Computed values

film of InGaAs2 (100) [zincblende (110)] on CuGaS2 (110) by r2SCAN+rVV10 => work of separation W_sep 0.535 J/m², smallest cross-interface atomic separation 2.38 angstrom, interface dipole potential -0.352 eV
film of SrCN2 (01-12) on Ba2ZnAs2 (010) by r2SCAN+rVV10 => work of separation W_sep 0.553 J/m², smallest cross-interface atomic separation 2.80 angstrom, interface dipole potential -0.192 eV
F-43m AlP(100) on Fm-3m MgS(100) by r2SCAN+rVV10 => work of separation W_sep 0.676 J/m², smallest cross-interface atomic separation 2.31 angstrom, interface dipole potential 1.40 eV
film of ThSiO4 (110) on Cu2ZnSiS4 (110), coincidence cell 2 by r2SCAN+rVV10 => work of separation W_sep 0.688 J/m², smallest cross-interface atomic separation 2.01 angstrom, interface dipole potential -0.548 eV
film of BaO (100) on LiF (100) by r2SCAN+rVV10 => work of separation W_sep 0.630 J/m², smallest cross-interface atomic separation 2.01 angstrom, interface dipole potential -0.999 eV
film of Zr5Te6 (11-20) on Ni2Si (100) by r2SCAN+rVV10 => work of separation W_sep 2.72 J/m², smallest cross-interface atomic separation 2.45 angstrom, contact potential difference Φ(film) − Φ(substrate) -0.780 eV
film of TiSb2 (112) on ErMg (111), coincidence cell 3 by r2SCAN+rVV10 => work of separation W_sep 2.76 J/m², smallest cross-interface atomic separation 2.96 angstrom, contact potential difference Φ(film) − Φ(substrate) 1.94 eV
film of Gd2BiO2 (103) on CoSi2 (110) by r2SCAN+rVV10 => work of separation W_sep 1.67 J/m², smallest cross-interface atomic separation 1.72 angstrom, contact potential difference Φ(film) − Φ(substrate) -1.33 eV
film of hexagonal BN (0001) on CdZnTe2 (100) [zincblende (110)] by r2SCAN+rVV10 => work of separation W_sep 0.225 J/m², smallest cross-interface atomic separation 3.60 angstrom, interface dipole potential -0.193 eV
film of LaNi2 (110) on LiPb (11-20) by r2SCAN+rVV10 => work of separation W_sep 1.78 J/m², smallest cross-interface atomic separation 2.57 angstrom, contact potential difference Φ(film) − Φ(substrate) -1.15 eV
film of PdTe2 (0001) on Cu (110) by r2SCAN+rVV10 => work of separation W_sep 1.97 J/m², smallest cross-interface atomic separation 2.55 angstrom, contact potential difference Φ(film) − Φ(substrate) 0.329 eV
film of cubic CdSe (110) on ferroelectric orthorhombic ZrO2 (110) by r2SCAN+rVV10 => work of separation W_sep 0.765 J/m², smallest cross-interface atomic separation 2.16 angstrom, interface dipole potential 1.15 eV
film of CuAl2 (110) on Mg (0001) by r2SCAN+rVV10 => work of separation W_sep 1.64 J/m², smallest cross-interface atomic separation 2.66 angstrom, contact potential difference Φ(film) − Φ(substrate) 0.525 eV
film of Ca4Sb2O (001) on WS2 (0001) by r2SCAN+rVV10 => work of separation W_sep 0.421 J/m², smallest cross-interface atomic separation 3.13 angstrom, interface dipole potential -0.256 eV
film of PbTe (100) on trigonal Pr2O3 (0001) by r2SCAN+rVV10 => work of separation W_sep 0.577 J/m², smallest cross-interface atomic separation 2.43 angstrom, interface dipole potential 0.463 eV
film of Al (100) on Ba2Nb5O9 (001) by r2SCAN+rVV10 => work of separation W_sep 1.18 J/m², smallest cross-interface atomic separation 1.96 angstrom, contact potential difference Φ(film) − Φ(substrate) 1.25 eV